## aqueous [MoO2F2(H2O)2], distorted octahedral, singlet
ωB97M-V/SMD//B3LYP-D4 with no outer waters results
HOMO energy: -11.383 eV
LUMO energy (may be a diffuse state): -0.140 eV
continuum solvation energy: -124.9 kJ/mol
dipole moment: 11.10 D

## [WO2(C2H3O2)(OH)2(H2O)]⁻ dissolved in water, distorted octahedral, singlet, ligand bound by 1 carboxyl O; ligand, in any protonation state: acetate
ωB97M-V/SMD//B3LYP-D4 with no outer waters results
HOMO energy: -10.377 eV
LUMO energy (may be a diffuse state): 0.893 eV
continuum solvation energy: -287.7 kJ/mol
dipole moment (about the center of mass): 7.62 D

## monocation [Cu(C4H13N3)(H2O)]⁺ in water solution, roughly tetrahedral, singlet, ligand bound by 3 amine N; ligand, in any protonation state: diethylenetriamine
ωB97M-V/SMD//B3LYP-D4 with no outer waters results
HOMO energy: -7.619 eV
LUMO energy (may be a diffuse state): 0.722 eV
continuum solvation energy: -219.6 kJ/mol
dipole moment (about the center of mass): 2.18 D

## monocation [Mn(HO2)(H2O)5]⁺ in water solution, octahedral, sextet, ligand bound by 1 O, protonated at O; ligand, in any protonation state: peroxide
ωB97M-V/SMD//B3LYP-D4 with no outer waters results
HOMO energy: -8.532 eV
LUMO energy (may be a diffuse state): 0.442 eV
continuum solvation energy: -368.1 kJ/mol
dipole moment (about the center of mass): 11.21 D

## monocation [Ba(NH3)(OH)(H2O)6]⁺ in water solution, distorted square antiprismatic, singlet
ωB97M-V/SMD//B3LYP-D4 with no outer waters results
HOMO energy: -10.034 eV
LUMO energy (may be a diffuse state): 0.284 eV
continuum solvation energy: -317.8 kJ/mol
dipole moment (about the center of mass): 9.39 D

## [Ti(C3H3O4)2(OH)2(H2O)]⁰(aq), distorted octahedral, singlet, ligand bound by 3 carboxyl O, protonated at carboxyl O ×2; ligand, in any protonation state: malonate
ωB97M-V/SMD//B3LYP-D4 with no outer waters results
HOMO energy: -10.658 eV
LUMO energy (may be a diffuse state): -0.007 eV
continuum solvation energy: -186.1 kJ/mol
dipole moment: 13.10 D

## aqueous [Mg(C5H7O2)(H2O)4]⁺, octahedral, singlet, ligand bound by 2 carbonyl O; ligand, in any protonation state: acetylacetonate
ωB97M-V/SMD//B3LYP-D4 with no outer waters results
HOMO energy: -8.673 eV
LUMO energy (may be a diffuse state): 0.490 eV
continuum solvation energy: -277.5 kJ/mol
dipole moment (about the center of mass): 7.83 D

## [Zr(CH3O3S)(OH)3(H2O)2]⁰(aq), distorted octahedral, singlet, ligand bound by 1 sulfuryl O; ligand, in any protonation state: methanesulfonate
ωB97M-V/SMD//B3LYP-D4 with no outer waters results
HOMO energy: -10.761 eV
LUMO energy (may be a diffuse state): 0.585 eV
continuum solvation energy: -138.2 kJ/mol
dipole moment: 4.85 D